DFT results

- Y4TeSe5 in C2/m, No. 12, at a temperature of 600 K: r²SCAN+rVV10 median speed of heat-carrying phonons along the lowest-κ direction 1.1 km s⁻¹, median relaxation time of heat-carrying phonons along the lowest-κ direction 5.0 ps
- MgNb2S4 in Pnnm, No. 58: r2SCAN ω_max 437 cm-1, zone-center wavenumber νLO of the highest longitudinal mode 437 cm-1, first moment of the normalized phonon density of states 269 cm-1, equivalent Debye temperature for the first phonon frequency moment 515 K, maximum phonon gap width Δω_max 0 cm-1, zero-point energy 49.9 meV/atom
- La3YO6 in R-3, O 1s core level: HSE06 binding energy relative to the valence band maximum 525.80 eV
- ZrGeTe3Se in Cmc21, No. 36: HSE06 + SOC a-axis Seebeck coefficient αa (undoped, T = 600 K) -217 μV/K, a-axis Seebeck coefficient αa (undoped, T = 900 K) -117 μV/K, Seebeck coefficient Sb of the undoped material at 600 K 160 μV/K, Seebeck coefficient Sb of the undoped material at 900 K 124 μV/K, Sc (undoped, 600 K) 120 μV/K, Sc (undoped, 900 K) 92 μV/K
- SiC in P3m1, No. 156: r2SCAN square root of the 1D mean-square displacement of C at 0 K 4.7 pm, square root of the 1D mean-square displacement of C at 300 K 5.4 pm, square root of the 1D mean-square displacement of Si at 0 K 3.9 pm, square root of the 1D mean-square displacement of Si at 300 K 4.9 pm
- LaSeF in P63/mmc, at 300 K: r2SCAN frequency at 50% cumulative lattice thermal conductivity for 100 nm grains 81 cm-1, frequency at 90% cumulative lattice thermal conductivity for 100 nm grains 136 cm-1
- Ba2ScGaSe5 in Cmc21, No. 36: r²SCAN+rVV10 (remark: without LO-TO splitting) top zone-centre optical mode 290 cm-1
- BaZnP2O7 in P-1, No. 2: r2SCAN (remark: without LO-TO splitting) top zone-centre optical mode 1220 cm-1
- Na2GeTeO6 in P-31c, electrons: r²SCAN + SOC absolute Seebeck coefficient S(T = 900 K) at doping level N = 1e+18 cm⁻³ -546 μV/K, absolute Seebeck coefficient S(T = 900 K) at doping level N = 1e+19 cm⁻³ -350 μV/K, absolute Seebeck coefficient S(T = 900 K) at doping level N = 1e+20 cm⁻³ -167 μV/K
- Cd3ZnS4 in P-43m, No. 215: r2SCAN (remark: signs depend on the cell's orientation) second-harmonic generation coefficient d14 14.4 pm/V
- beta-MnS in F-43m: r2SCAN rms atomic displacement of manganese per Cartesian direction at 0 K 0.052 angstrom, rms atomic displacement of sulfur per Cartesian direction at 0 K 0.055 angstrom
- monoclinic GaAlO3 in C2/m, No. 12, at a temperature of 300 K: r2SCAN κL 26 W/(m K), κL (isotopically pure) 27 W/(m K), κ_lat (grain size 100 nm) 14 W/(m K), lattice thermal diffusivity αL 9.2 mm²/s, heat capacity at constant volume (Cv) 2.88 MJ/(m³ K), specific-heat-weighted anharmonic phonon linewidth in percent of frequency 0.91
- Na5MoO4N in Cmcm, electrons: HSE06 + SOC absolute Seebeck coefficient S(T = 600 K) at doping level N = 1e+18 cm⁻³ -724 μV/K, absolute Seebeck coefficient S(T = 600 K) at doping level N = 1e+19 cm⁻³ -526 μV/K, absolute Seebeck coefficient S(T = 600 K) at doping level N = 1e+20 cm⁻³ -328 μV/K, absolute Seebeck coefficient S(T = 600 K) at doping level N = 1e+21 cm⁻³ -138 μV/K
- Ag4TiS4 in I-42m, No. 121: r2SCAN powder SHG coefficient 42.6 pm/V, largest second-harmonic generation d coefficient for all-parallel polarisations 58.2 pm/V, Miller δ 0.190 pm/V
- Ti2Pt2InSb in I-42d, No. 122: r2SCAN highest polar LO phonon frequency 263 cm-1
- CdCN3H6I3 in Cc, No. 9: r²SCAN+rVV10 and r²SCAN Raman shift Δν̃ of the most intense peak 114 cm-1, percentage share of the strongest Raman line in the spectrum's area 16, Raman scattering efficiency of the most intense mode 210 ×10⁻⁹ per cm per sr, summed Raman efficiency ΣS_i (all peaks) 1300 ×10⁻⁹ per cm per sr, average electronic contribution to the dielectric constant 3.37
- CuZn2AlSe4 in I-42m, No. 121, hole transport: HSE06 + SOC absolute Seebeck coefficient S(T = 900 K) at doping level N = 1e+18 cm⁻³ 713 μV/K, absolute Seebeck coefficient S(T = 900 K) at doping level N = 1e+19 cm⁻³ 515 μV/K, absolute Seebeck coefficient S(T = 900 K) at doping level N = 1e+20 cm⁻³ 323 μV/K, absolute Seebeck coefficient S(T = 900 K) at doping level N = 1e+21 cm⁻³ 159 μV/K
- Sr2Sb2O2S3 in C2/m, holes: HSE06 + SOC absolute Seebeck coefficient S(T = 300 K) at doping level N = 1e+18 cm⁻³ 461 μV/K, absolute Seebeck coefficient S(T = 300 K) at doping level N = 1e+19 cm⁻³ 266 μV/K, absolute Seebeck coefficient S(T = 300 K) at doping level N = 1e+20 cm⁻³ 101 μV/K, absolute Seebeck coefficient S(T = 300 K) at doping level N = 1e+21 cm⁻³ 41 μV/K
- TiS3 in P21/m, No. 11, negative charge carriers (e⁻): r²SCAN + SOC (remark: The undoped crystal's own electrons and holes change the coefficient by 10 μV/K or more up to 10¹⁹ per cm³ at 600 K and up to 10¹⁹ at 900 K, and the second set's often at heavier doping and lower temperature too. Those values, of which some even have their sign reversed, hang on the gap, and on giving electrons and holes the same relaxation time. r2SCAN usually makes a gap too narrow. HSE06 gives these bands a gap of 1.08 eV) absolute Seebeck coefficient S(T = 300 K) at doping level N = 1e+18 cm⁻³ -518 μV/K, absolute Seebeck coefficient S(T = 300 K) at doping level N = 1e+19 cm⁻³ -322 μV/K, absolute Seebeck coefficient S(T = 300 K) at doping level N = 1e+20 cm⁻³ -143 μV/K, absolute Seebeck coefficient S(T = 300 K) at doping level N = 1e+21 cm⁻³ -39 μV/K
- KGa(SeO3)2 in Pnma, No. 62, at a temperature of 300 K: r2SCAN κL 2.0 W/(m K), κL (isotopically pure) 2.0 W/(m K), κ_lat (grain size 100 nm) 1.7 W/(m K), lattice thermal diffusivity αL 0.91 mm²/s, heat capacity at constant volume (Cv) 2.17 MJ/(m³ K), specific-heat-weighted anharmonic phonon linewidth in percent of frequency 3.3
- BaMg2Bi2 in P-3m1, No. 164: r²SCAN+rVV10 and r²SCAN strongest IR peak position 193 cm-1, maximum IR mode intensity 674 km/mol, total IR intensity 1132 km/mol, highest polar LO phonon frequency 246 cm-1
- CaRh2Ge2 in I4/mmm, No. 139: r2SCAN ħω_ph at 50% of cumulative ρ(77 K) 14 meV
- KZn2(BO3)Br2 in R32, holes: r²SCAN + SOC maximum PF/τ at 300 K 11 ×10¹⁰ W/(m K² s), maximum PF/τ at 600 K 16 ×10¹⁰ W/(m K² s), maximum PF/τ at 900 K 16 ×10¹⁰ W/(m K² s)
- PbV2O6 in C2/m, holes: r²SCAN + SOC absolute Seebeck coefficient S(T = 900 K) at doping level N = 1e+18 cm⁻³ 793 μV/K, absolute Seebeck coefficient S(T = 900 K) at doping level N = 1e+19 cm⁻³ 595 μV/K, absolute Seebeck coefficient S(T = 900 K) at doping level N = 1e+20 cm⁻³ 396 μV/K, absolute Seebeck coefficient S(T = 900 K) at doping level N = 1e+21 cm⁻³ 198 μV/K